DFT results

compound	symmetry	theory	max. atomic moment [μ_B]	spontaneous magnetization [T]
CaFe$_{2}$S$_{4}$	I422, tetragonal	DFT (r2SCAN)	3.29	0.00